According to DFT-r2SCAN, a Si dangling bond (backed by three Si, a centre of the Pb family) near the interface of SiO2 on Si0.75Ge0.25(110) coherently strained to Si (0.9 Å into the Si0.75Ge0.25 from interface 1, total charge 0, reaction: Si• + HF → Si-F + H) (remark: one path at one site in one model; not checked against measurements) has a ΔE of reaction, isolated reactants to isolated products of 0.26 eV.
According to RPBE, a Ge DB backed by three Ge atoms near the Ge(001)/SiO2 interface (0.7 Å into the Ge from interface 1, total charge 0, reaction: Ge• + HCl → Ge-Cl + H) (remark: one path at one site in one model; an end point may not be fully relaxed; not checked against measurements) has a ΔE of reaction, isolated reactants to isolated products of 2.22 eV.
At the DFT-HSE06 level, a Ga dangling bond (backed by three N) near the interface of SiO2 on the polar faces of Al0.25Ga0.75N (0.6 Å into the Al0.25Ga0.75N from interface 1, the metal face, (0001), of Al0.25Ga0.75N against SiO2, total charge 0, reaction: Ga• + HF → Ga-F + H) (remark: one path at one site in one model; not checked against measurements) shows a ΔE of reaction, isolated reactants to isolated products of 0.65 eV.
At the HISS level, an Si2=N• dangling bond near the Si3N4/polar GaN interfaces (3.3 Å into the amorphous Si3N4 from interface 2, the N face, (000-1), of GaN against Si3N4, total charge 0, reaction: N• + H2 → N-H + H) (remark: one path at one site in one model; not checked against measurements) shows a ΔE of reaction, isolated reactants to isolated products of 0.01 eV.